First-principles data

free-standing (-111) slab of monoclinic (P21/c) HfO2 with 5 cation layers, 2 O replaced by NH on each surface per 44 Å² cell by one-shot HSE06 on r²SCAN+rVV10 orbitals and geometries (remark: not checked against measurements; sensitive to the arrangement of H) → ΔIP vs. bare film (bulk VBM reference, mean of both surfaces) -1.20 eV
freestanding (101)-oriented Hf0.5Zr0.5O2 thin film 8 cation layers thick, cut from the ferroelectric orthorhombic Pca2_1 phase, polar axis c, Hf and Zr in alternate planes, with 1 × (O replaced by N on the positive face and H⁺ added on the negative face) per 37 Å² cell by one-shot HSE06 on r²SCAN+rVV10 orbitals and geometries (remark: not checked against measurements; sensitive to the arrangement of H) → ΔIP vs. bare film (bulk VBM reference, mean of both surfaces) -0.41 eV
free-standing (112) slab of tetragonal (P42/nmc) ZrO2 with 8 cation layers, planes indexed using lattice constants 3.6, 3.6, 5.2 Å, surface oxygen replaced by NH, 1 on each face of the 37 Å² cell by one-shot HSE06 on r²SCAN+rVV10 orbitals and geometries (remark: not checked against measurements; it may have no barrier to the lower form; sensitive to the arrangement of H; only metastable) → ΔIP vs. bare film (bulk VBM reference, mean of both surfaces) 0.88 eV